1. (Ga, Ta)-codoped t-Hf0.5Zr0.5O2 (P42/nmc) with dopants on 3.12% and 3.12% of cation sites, respectively, zero stress, one Hf15Zr15GaTaO64 special quasirandom structure (SQS): r2SCAN+rVV10 effective coordination number of gallium 4.0, mean bond length around Ga 1.891 Å, effective coordination number of hafnium 6.5, mean bond length around Hf 2.130 Å, effective coordination number of zirconium 6.5, mean bond length around Zr 2.145 Å